According to MACE-MPA-0 (machine-learned potential), the (100) GaSiTh surface (No. 119) (4.2 Å thick film) has a surface energy per unit area of 1.22 J/m².
According to GGA-PBEsol, the (110) ordered Mg0.6Zn0.4O surface (No. 139) (8.5 Å thick film) has a theoretical band gap of 2.18 eV.
According to PBEsol+D3(BJ), Cd2Mg2SeTe3 (No. 8) (remark: doubtful: it includes the strain energy of another functional's geometry) has an enthalpy of formation of -0.56 eV per atom.
According to HSE, ordered GeSe0.25S0.75 (No. 6) (remark: doubtful: it includes the strain energy of another functional's geometry) has a ΔH_mix relative to GeSe (Pnma) and GeS (Pnma) of 4.416 meV per atom.